Calculations on Al₂Se₂S (space group Imm2, orthorhombic) with r2SCAN, on the structure from r2SCAN+rVV10 yield a r2SCAN electronic dielectric constant ε_∞ of 5.08. Calculations on RbSbAs (space group C2/m, monoclinic) with r2SCAN, on the structure from r2SCAN+rVV10 yield a r2SCAN electronic dielectric constant ε_∞ of 7.73. Calculations on Y₄N₂SeS₂ (space group C2/m, monoclinic) with r2SCAN, on the structure from r2SCAN yield a r2SCAN electronic dielectric constant ε_∞ of 5.97. Calculations on Tl₂GeS₃ (space group P1̄, triclinic) with r2SCAN, on the structure from HSEsol yield a r2SCAN electronic dielectric constant ε_∞ of 6.70. With r2SCAN, on the structure from HSEsol, we obtain for the sodium copper hafnium sulfide NaCuHfS₃ (space group Cmcm, orthorhombic) a r2SCAN electronic dielectric constant ε_∞ of 7.21. With r2SCAN, on the structure from r2SCAN, we obtain for CuB₅S₄ (space group I4̄, tetragonal) a r2SCAN electronic dielectric constant ε_∞ of 8.78.